compound & space group & theory & result \\
\hline
PuCo$_{2}$Br$_{8}$ & C2/m & r2SCAN+U+rVV10 shifted to the HSE06 gap & index of refraction at 589 nm for light polarized 34° from the c-axis 1.43; refractive index n$_{b}$ at 589 nm 1.72; principal refractive index at 589 nm (36° from a) 1.98 \\
Al$_{2}$ZnMgBa & Imm2 & DFT (r2SCAN) & R(450 nm) 55 %; R(550 nm) 58 %; R(633 nm) 58 %; R(650 nm) 58 % \\